Computed values

Calculations on tetragonal KO₃ (I4/mcm) with r2SCAN shifted to the HSE06 gap yield a RI at 589 nm (polarization ⊥ c) of 1.69 and a refractive index nc at 589 nm of 1.41.